crystal & space group & method & magnetic moment per atom [Bohr magnetons per atom] \\
\hline
AlGaRh2 & Fm-3m & r2SCAN & 0.00 \\
Y4Zr3O12 & P-1 & r²SCAN+rVV10 & 0.00 \\
Pt3Sb & I4/mmm & r2SCAN & 0.00 \\
KBr & P42/mmc & r2SCAN & 0.00 \\
ScMg2SbO6 & R3 & LDA & 0.00 \\
NaGe2AsCl14 & P-31c & vdW-DF-cx & 0.00 \\
Lu3SbS6 & C2/c & r²SCAN+rVV10 & 0.00 \\
PtTeS & P3m1 & r²SCAN+D4 & 0.00 \\